When Pt₂Fe₂Zr₄Sb₃As [C2, no. 5] is calculated with DFT (PBEsol), the mixing energy relative to Zr₂FePtSb₂ and Zr₂FePtAs₂ in the I4̄2d structure is 14.28 meV per atom.